Computed values

## oxygen interstitial in low-density a-InGaZnO4 with a density of 5.53 g cm⁻³, at a site where it rests at charge 0 as a peroxide ion, with O bonded to Zn at 1.98 Å, In at 2.17 Å, and O bonded to Ga at 1.99 Å, Zn at 2.05 Å, In at 2.57 Å
r²SCAN results
remark: a learned potential made the glass; not checked against measurements, and a related check on crystals missed; a single hole may be bound too weakly; one site in one model
acceptor level (0/-1) below Ec: 0.72 eV
double acceptor level (-1/-2) below Ec: 0.71 eV
acceptor level (0/-1) above Ev: 0.80 eV
double acceptor level (-1/-2) above Ev: 0.81 eV